{"formula": "C5TaTi4", "sg": "I4/m, #87", "case": "neutral Ti monovacancy (V_Ti), 30-atom supercell", "xc": "BEEF-vdW", "density of states within about 0.4 eV of the Fermi level [states/eV per atom]": 0.277}
{"formula": "Mo2NbTi", "sg": "F-43m, #216", "case": "neutral Ti-on-Mo antisite (Ti_Mo) (next to 4 Mo and 4 Ti), 32-atom supercell", "xc": "GGA-PBEsol", "density of states within about 0.4 eV of the Fermi level [states/eV per atom]": 1.158}
{"formula": "GeLaPd2", "sg": "Pnma, #62", "case": "Cu on the Pd site (Cu_Pd), 1-in-16 replacement", "xc": "r2SCAN meta-GGA", "density of states within about 0.4 eV of the Fermi level [states/eV per atom]": 0.397}
{"formula": "SrIrCuZn", "sg": "R3m", "case": "neutral Cu-on-Zn antisite, 32-atom cell", "xc": "r²SCAN+SOC", "density of states within about 0.4 eV of the Fermi level [states/eV per atom]": 0.460}
{"formula": "Zr8Zn3CdO2", "sg": "P1", "xc": "r2SCAN meta-GGA", "density of states within about 0.4 eV of the Fermi level [states/eV per atom]": 0.716, "energy of mixing from Zr4Zn2O and Zr4Cd2O in the C2/m structure [meV/atom]": 13.69}
{"formula": "Co7Ge3Si3Zr4", "sg": "R3m, #160", "xc": "r2SCAN meta-GGA", "density of states within about 0.4 eV of the Fermi level [states/eV per atom]": 0.497}
{"formula": "TcCl3", "sg": "C2/m", "xc": "r²SCAN+rVV10", "density of states within about 0.4 eV of the Fermi level [states/eV per atom]": 0.636}
{"formula": "NiRhTaZn", "sg": "I-4m2, #119", "case": "Ti on the Ta site (Ti_Ta), 1-in-8 replacement", "xc": "SOGGA", "remark": "doubtful: the average over energy may be far from the value at the Fermi level itself, and can even change the other way", "density of states within about 0.4 eV of the Fermi level [states/eV per atom]": 0.465}
{"formula": "(010)-oriented RuSb surface", "sg": "Pnma, #62", "case": "film 9.5 angstroms in thickness", "xc": "OFR2", "density of states within about 0.4 eV of the Fermi level [states/eV per atom]": 1.001}
{"formula": "Al8Co7Ti", "sg": "Fd-3m, #227", "case": "far configuration", "xc": "r2SCAN meta-GGA", "remark": "doubtful", "density of states within about 0.4 eV of the Fermi level [states/eV per atom]": 0.449, "spin polarisation near the Fermi level [%]": 43.88, "net spin moment of the cell [μB]": 6.214, "largest spin moment on one atom [μB]": 0.881}
{"formula": "Mn3FeAu8Zn4", "sg": "Pm-3m", "xc": "MS2", "density of states within about 0.4 eV of the Fermi level [states/eV per atom]": 0.412, "spin polarisation near the Fermi level [%]": -31.28, "largest spin moment on one atom [μB]": 3.858}
{"formula": "Ba4Ca3Sr", "sg": "P4/mmm, #123", "case": "Na on the Sr site (Na_Sr), 1-in-4 replacement", "xc": "GGA-PBEsol", "density of states within about 0.4 eV of the Fermi level [states/eV per atom]": 1.503}
{"formula": "GePt4Si", "sg": "P4/mmm, #123", "case": "neutral Si monovacancy (V_Si), 24-atom supercell", "xc": "GGA-PBEsol", "density of states within about 0.4 eV of the Fermi level [states/eV per atom]": 0.344}
{"formula": "Mn3ZnC2", "sg": "P63/mmc", "case": "Cr substituting for Mn (3-fold site), 1 in 24", "xc": "r2SCAN meta-GGA", "density of states within about 0.4 eV of the Fermi level [states/eV per atom]": 0.411, "spin polarisation near the Fermi level [%]": -25.00, "net spin moment of the cell [μB]": 57.48, "largest spin moment on one atom [μB]": 2.746}
{"formula": "Bi2CuPd9", "sg": "P4/mmm, #123", "case": "Pb on the Bi site (Pb_Bi), 1-in-4 replacement", "xc": "vdW-DF3-opt2", "density of states within about 0.4 eV of the Fermi level [states/eV per atom]": 0.739}
{"formula": "Cr3Pd2V3", "sg": "R32, #155", "xc": "r2SCAN meta-GGA", "remark": "doubtful", "density of states within about 0.4 eV of the Fermi level [states/eV per atom]": 0.830, "spin polarisation near the Fermi level [%]": -9.10, "shear modulus (Hill average) [GPa]": 84.85, "Young's modulus (Hill average) [GPa]": 210.0, "highest zone-centre vibration of the computed cell [cm⁻¹]": 271.3, "largest spin moment on one atom [μB]": 2.569}
{"formula": "Hf2RhV3", "sg": "R-3m, #166", "xc": "MS0", "density of states within about 0.4 eV of the Fermi level [states/eV per atom]": 0.835}
{"formula": "Fe6GaIr", "sg": "R-3m, #166", "case": "neutral Ir monovacancy (V_Ir), 32-atom supercell", "xc": "DFT-LDA", "density of states within about 0.4 eV of the Fermi level [states/eV per atom]": 0.945, "spin polarisation near the Fermi level [%]": -23.11, "net spin moment of the cell [μB]": 58.86, "largest spin moment on one atom [μB]": 2.551}
{"formula": "Ni3InN", "sg": "Pm-3m", "case": "Zn substituting for In, 1 in 8", "xc": "r2SCAN meta-GGA", "density of states within about 0.4 eV of the Fermi level [states/eV per atom]": 0.442}
{"formula": "Ti", "sg": "P6/mmm", "case": "Al substituting for Ti (14-fold site), 1 in 36", "xc": "HSE06 hybrid DFT", "density of states within about 0.4 eV of the Fermi level [states/eV per atom]": 0.588}
{"formula": "Co3VZr2", "sg": "R-3m, #166", "case": "neutral vanadium-on-Zr antisite, 24-atom supercell", "xc": "r2SCAN meta-GGA", "density of states within about 0.4 eV of the Fermi level [states/eV per atom]": 0.897, "spin polarisation near the Fermi level [%]": 4.05, "net spin moment of the cell [μB]": 2.812, "largest spin moment on one atom [μB]": 1.900}
{"formula": "AsIr4La2P3", "sg": "P-4m2, #115", "case": "Ga on the As site (Ga_As), 1-in-4 replacement", "xc": "MS0", "density of states within about 0.4 eV of the Fermi level [states/eV per atom]": 0.480}
{"formula": "Sr5Pt2Sn", "sg": "Fmmm", "case": "Ag substituting for Pt, 1 in 8", "xc": "r2SCAN meta-GGA", "density of states within about 0.4 eV of the Fermi level [states/eV per atom]": 0.577}
{"formula": "Al5Ni2", "sg": "C2/c, #15", "xc": "r2SCAN meta-GGA", "density of states within about 0.4 eV of the Fermi level [states/eV per atom]": 0.280}
{"formula": "Ge3Hf3Zr2", "sg": "P63/mcm, #193", "case": "Sc on the Zr site (Sc_Zr), 1-in-8 replacement", "xc": "HSE06 hybrid DFT", "density of states within about 0.4 eV of the Fermi level [states/eV per atom]": 0.369}
{"formula": "InNb3Ru4", "sg": "R-3m, #166", "case": "Pt on the Ru site (Pt_Ru) (next to 1 In, 7 Nb and 6 Ru), 1-in-16 replacement", "xc": "optB88-vdW", "density of states within about 0.4 eV of the Fermi level [states/eV per atom]": 0.825}
{"formula": "LaCoAl", "sg": "Pbcm", "case": "Pd substituting for Co, 1 in 8", "xc": "vdW-DF-C09", "density of states within about 0.4 eV of the Fermi level [states/eV per atom]": 0.792}
{"formula": "Ni4GeSi", "sg": "P4mm", "xc": "DFT-LDA", "density of states within about 0.4 eV of the Fermi level [states/eV per atom]": 0.309}
{"formula": "CuHf4P", "sg": "P4/mcc, #124", "case": "Ni on the Cu site (Ni_Cu), 1-in-4 replacement", "xc": "SOGGA", "density of states within about 0.4 eV of the Fermi level [states/eV per atom]": 0.839}
{"formula": "AsCu3S4", "sg": "P-43m, #215", "case": "Mg on the As site (Mg_As), 1-in-4 replacement", "xc": "OFR2", "density of states within about 0.4 eV of the Fermi level [states/eV per atom]": 0.481}
{"formula": "Cu6GaO8", "sg": "I4/mmm, #139", "case": "Co on the Cu site (Co_Cu), 1-in-12 replacement", "xc": "HSE12s", "remark": "doubtful: the cell isn't fully relaxed", "density of states within about 0.4 eV of the Fermi level [states/eV per atom]": 0.000, "net spin moment of the cell [μB]": 4, "largest spin moment on one atom [μB]": 1.846}
{"formula": "Fe4MnSc", "sg": "F-43m, #216", "case": "Mo on the Fe site (Mo_Fe), 6.25% Mo doping", "xc": "r2SCAN meta-GGA", "remark": "doubtful", "density of states within about 0.4 eV of the Fermi level [states/eV per atom]": 0.914, "spin polarisation near the Fermi level [%]": -44.44, "net spin moment of the cell [μB]": 45.36, "largest spin moment on one atom [μB]": 3.770}